First-principles data

Al1 Au1 S2(0 1 0) slab (space group P2/c), 10.6 Å thick layer
functional: DFT (PBEsol)
surface energy: 0.41 J/m2

Al1 In2 La6(10-10) slab (space group P-62m), 14.6 Å thick layer
functional: DFT (PBEsol)
surface energy: 0.94 J/m2

Al1 Au1 Nb1(1 0 0) slab (space group I4mm), 8.9 Å thick layer
functional: PET-MAD-S 1.6 (machine-learned potential)
surface energy: 1.89 J/m2

N3 Ti2 Zr2(0 0 1) slab (space group C2/m), 15.3 Å thick layer
functional: r2SCAN+SOC
remark: doubtful: it includes the strain energy of another functional's geometry
surface energy: 2.12 J/m2

In2 Ni1 Pd1(1 1 0) slab (space group Fm-3m), 6.8 Å thick layer
functional: DFT (r2SCAN)
surface energy: 0.93 J/m2

Ba1 F4 Mn1(0 1 0) slab (space group Cmc21), 22.6 Å thick layer
functional: hybrid DFT (HSE06)
remark: not the ground state
surface energy: 0.32 J/m2

Ni1 P1 Pd1(1 0 0) slab (space group P4/nmm), 14.3 Å thick layer
functional: DFT-LDA
remark: doubtful: it includes the strain energy of another functional's geometry
surface energy: 1.12 J/m2

Li1 Na1 O2(11-20) slab (space group P63/mmc), 4.9 Å thick layer
functional: SevenNet-0 (machine-learned potential)
surface energy: 0.60 J/m2

Mn7 Nb6(10-11) slab (space group R-3m), 12.4 Å thick layer
functional: PET-OMat-S (machine-learned potential)
surface energy: 2.68 J/m2

MgCoAs (space group Pnma), (010) surface, 7.9 Å film
functional: hybrid DFT (HSE06)
remark: doubtful: it includes the strain energy of another functional's geometry
surface energy: 1.16 J/m2

Cu1 Rb1 Te3(0 0 1) slab (space group C2/c), 3.8 Å thick layer
functional: r2SCAN+SOC
surface energy: 0.23 J/m2

Hf2Zr3N4 (space group P-3m1), (10-10) surface, 11.1 Å film
functional: BEEF-vdW
remark: doubtful: it includes the strain energy of another functional's geometry
surface energy: 2.44 J/m2